Computed values

Within TASK on r2SCAN geometries, Ge-doped Zn2SnO4 (P4122), 25% Ge_Sn, 3.1×10²¹ cm⁻³ (periodic array of neutral dopants, at the undoped r2SCAN lattice, no spin-orbit coupling) (remark: the same calculation in HSE06 missed its lab check; other states lie between the host-like edges) is found to have a calculated change in the band gap on doping (between the host-like band edges) of -0.032 eV.